DFT results

Within PET-OMat-S (machine-learned potential), orthorhombic Ta4CuNiAl4 [Amm2] is found to have a bulk modulus of 159 GPa.

Y3FeNi2 [P4/mmm] was studied in PBEsol, where its bulk modulus equals 96 GPa.

Within PET-MAD-S 1.6+D3(BJ) (machine-learned potential), monoclinic Fr2CsK3I6 [C2/m] (remark: without LO-TO splitting) is found to have a highest zone-center phonon of 109 cm-1.

orthorhombic RuSi [Pnma] (using the NiSi cell parameters) was studied in HSE06, where its density of states within about 0.2 eV of the Fermi level equals 0.451 states/eV per atom.